Calculated properties

Mn6Ge2P in P-62m, #189, neutral manganese-on-germanium antisite, 27-atom supercell
functional: PBEsol+DMFT
largest persistent d-electron local moment in the paramagnet: 3.241 Bohr magnetons
maximum equal-time d-shell moment: 3.506 Bohr magnetons

yttrium tantalum oxide (Y3TaO7) in P-1, #2, chlorine replacing oxygen (site 1 of 7), sublattice concentration 1/28
functional: hybrid DFT (HSE06)
calculated maximum bandgap in the neighbourhood of the Fermi energy: 3.860 eV
calculated E_gap (HOMO-LUMO): 1.764 eV
net μ_spin per cell: 1 Bohr magnetons
largest single-site spin moment (m_max): 0.387 Bohr magnetons

zirconium titanium chromium nitride (Zr2Ti3CrN6) in C2/m, #12, neutral titanium-site vacancy (site 1 of 2), 24-atom supercell
functional: hybrid DFT (HSE06)
net μ_spin per cell: 4.764 Bohr magnetons
largest single-site spin moment (m_max): 2.642 Bohr magnetons

pyrite-type rhodium dioxide(001) surface, 14.4 Å thick
functional: hybrid DFT (HSE06)
D(E) averaged from about 0.2 eV below to about 0.2 eV above E_F: 0.587 states/eV per atom

Co3Cu intermetallic in P4/mmm, #123
functional: DFT (LDA)
calculated band-gap energy: 0.00 eV

Fe4Pt2Pd2Ni intermetallic, (100) slab, around 11 Å in thickness, indices relative to the ordered structure's axes, outermost Pd exchanged for Co
functional: DFT (PBEsol)
vacuum work function: 4.53 eV

Hf3ZrSe4H8 in R3m, #160
functional: DFT (PBEsol)
bulk modulus B_0: 113 GPa

Sc3Cu2Al7 in C2/m, Ge substituting for Al (6-fold site), 1 in 21
functional: DFT (r2SCAN)
substitutional energy: 0.26 eV

hexagonal Mn3Ga
functional: DFT (PBEsol)
remark: not the ground state
D(E) averaged from about 0.4 eV below to about 0.4 eV above E_F: 1.365 states/eV per atom
spin polarization P close to the Fermi level: 47.71 %
largest single-site spin moment (m_max): 1.034 Bohr magnetons
experiment: ordered moment = 2.4 μB (D0_19, for Mn)

Mn2Fe3Al4 intermetallic in P-3m1, #164, (10-10) face, 3.5 Å thick
functional: hybrid DFT (HSE06)
vacuum work function: 4.07 eV

Zr4AsSe3S2 in C2/m, #12
functional: DFT (r2SCAN)
average distance from Se to its 3 nearest neighbors: 2.713 angstrom
average distance from S to its 3 nearest neighbors: 2.609 angstrom

hafnium zirconium titanium nitride (Hf2ZrTi3N6) in Cm, #8, bismuth replacing titanium (site 3 of 3), 11.1% Bi substitution
functional: optB88-vdW
D(E) averaged from about 0.4 eV below to about 0.4 eV above E_F: 0.365 states/eV per atom

cesium potassium sodium telluride (CsKNa2Te2) in P-3m1, #164, (11-20) face, 10.7 Å thick
functional: sX-LDA
calculated direct band gap: 2.003 eV

tungsten molybdenum rhenium sulfide (WMo3ReS10) in Cm, #8, freestanding sheet, thickness 1 layer
functional: rev-vdW-DF2
remark: doubtful: it includes the strain energy of another functional's geometry
ΔE_f: -0.87 eV atom⁻¹

Mg3Ir2RhIn3 intermetallic in P-62m, #189, (10-10) face, 19.9 Å thick
functional: DFT (LDA)
vacuum work function: 4.33 eV

filled beta-Mn-type Mo3Pd2N(001) surface, 10.2 Å thick
functional: hybrid DFT (HSE06)
remark: doubtful: it includes the strain energy of another functional's geometry
E_surf: 2.69 J/m^2

TiTaCN(11-20) surface in R3m, #160, 7.7 Å thick
functional: optB88-vdW
calculated band-gap energy: 0.00 eV

Ga5AlN5P in Cm
functional: PBEsol+D3(BJ)
remark: doubtful: it includes the strain energy of another functional's geometry
ΔE_f: -0.63 eV atom⁻¹

Ag6InAl intermetallic in P4/mmm, #123, lead replacing silver (next to 8 Ag, 2 Al and 2 In), sublattice concentration 1/24
functional: DFT (PBEsol)
D(E) averaged from about 0.4 eV below to about 0.4 eV above E_F: 0.283 states/eV per atom

In4AlPSb4 in Cm, #8, tin replacing indium (site 2 of 4), sublattice concentration 1/12
functional: SevenNet-0 (machine-learned potential)
substitutional energy: 0.34 eV

In3Ga3N4As2 in Cm, #8, neutral indium-on-gallium antisite (next to 4 N), pure-element reservoirs, 36-atom supercell
functional: DFT (r2SCAN)
defect formation enthalpy ΔH_f: -0.29 eV

zinc silicate phase II, indium replacing zinc, sublattice concentration 1/12
functional: DFT (r2SCAN)
calculated maximum bandgap in the neighbourhood of the Fermi energy: 2.882 eV
calculated E_gap (HOMO-LUMO): 0.000 eV
experiment: undoped Zn2SiO4 (willemite, R-3): band gap = 5.4 eV

cobalt aluminum silicide (Co2AlSi2) in P-3m1, #164, gallium replacing silicon, sublattice concentration 1/18
functional: DFT (PBEsol)
D(E) averaged from about 0.4 eV below to about 0.4 eV above E_F: 0.375 states/eV per atom

lanthanum indium nitride (La9In3N2) in P-3m1, #164, sulfur replacing nitrogen, sublattice concentration 1/4
functional: HSE12s
D(E) averaged from about 0.4 eV below to about 0.4 eV above E_F: 0.650 states/eV per atom

IrRh4 intermetallic, (110) slab, film thickness ~8 Å, {210}-oriented with respect to the parent cubic axes, Cu in place of the outermost Rh
functional: HSE12s
vacuum work function: 4.63 eV

Hg7SeTe6 in Cm, #8, neutral tellurium-site vacancy (site 1 of 6), pure-element reservoirs, 42-atom supercell
functional: vdW-DF3-opt2
remark: doubtful: it includes the strain energy of another functional's geometry
defect formation enthalpy ΔH_f: 1.35 eV

potassium strontium zinc sulfide (K2SrZn2S4) in C2/m, #12
functional: hybrid DFT (HSE06)
calculated maximum bandgap in the neighbourhood of the Fermi energy: 3.188 eV
calculated E_gap (HOMO-LUMO): 3.188 eV

NiZnAl4 in I41/amd
functional: DFT (PBEsol)
calculated band-gap energy: 0.00 eV

calcium magnesium fluoride (CaMg3F8) in Pm-3m, #221
functional: rSCAN
electron effective mass: 0.51 m0

RuIr3 intermetallic in R-3m, #166, (11-20) face, 4.0 Å thick
functional: DFT (PBEsol)
vacuum work function: 4.90 eV

Ge5SiC2 in Pm
functional: DFT (r2SCAN)
D(E) averaged from about 0.4 eV below to about 0.4 eV above E_F: 0.137 states/eV per atom

KBiSSe in R3m, (11-20) surface, 4.2 Å film
functional: DFT (LDA)
valence band maximum below the vacuum level: 4.70 eV